First-principles data

Formula; Symmetry; Theory; Remark; Formation energy [eV per atom]
B5P2AsSb2; R3m; PET-MAD-S 1.6 (machine-learned potential); -; 0.03
PdNiGe; P4/nmm; r²SCAN; -; -0.44
ZrNi6Si4; P-6m2; PBEsol; -; -0.75
TiTaZn2; P4/mmm; PBEsol; -; -0.12
Ta2CN; P3m1; r²SCAN; -; -0.48
LiAgS; F-43m; r²SCAN; -; -0.60
ordered Rb0.5Li2.5Bi; P3m1; optB88-vdW; -; -0.53
GeSiCSn; P3m1; HSE06; -; 0.41
ordered Mo0.25W0.75C; Cm; PET-OMat-S (machine-learned potential); -; 0.31
ordered AlAs0.2Sb0.8; I-4m2; PBEsol; -; -0.16
V2TiMoS8; Pmm2; HSE06+D3(BJ); -; -1.15
ZrCoBi; F-43m; RPA@r2SCAN; -; -0.49
La2Fe2Si2C; C2/m; PBEsol; -; -0.65
Ag4SiGeTe6; Cm; r2SCAN+rVV10; -; -0.04
ScPd4CuGa2; P4/mmm; LDA; doubtful: it includes the strain energy of another functional's geometry; -0.67
ordered Sr0.5Ca0.5MoO4; I-4; revTPSS; doubtful: it includes the strain energy of another functional's geometry; -2.48
ordered Ge0.5Si0.5HfSb; P-4m2; mBEEF; -; -0.50
MgRhAgGa; F-43m; r²SCAN; -; -0.36
ordered CaLaAl1.5Ga0.5Si2; Cm; HSE06; -; -0.56
BaMg3O4; Pm-3m; PBEsol; -; -2.15
EuIrGe2; R-3m; PBEsol; -; -0.69
ZrRhCuSn; F-43m; PBEsol; -; -0.57
CdZn3SeTe3; Amm2; PET-MAD-S 1.6 (machine-learned potential); -; -0.64
Sc3Bi2S; Immm; optB88-vdW; doubtful: it includes the strain energy of another functional's geometry; -1.10
CaZnP; C2/m; PET-OMat-S (machine-learned potential); -; -0.77
TaNiCuAl; F-43m; WC; -; -0.28
ordered Nb3Al0.5Ga0.5; Pm-3; BLYP; doubtful: it includes the strain energy of another functional's geometry; -0.12
Ta2NbAsP2; Amm2; r²SCAN; -; -0.93
BaMg2H6; P4/mmm; PBEsol; -; -0.35
MgAl2Se4; I-4; LDA; -; -0.97
CaAgIn2; Cmcm; r²SCAN; -; -0.44
MgGeS2; P63mc; r2SCAN+rVV10+SOC; -; -0.84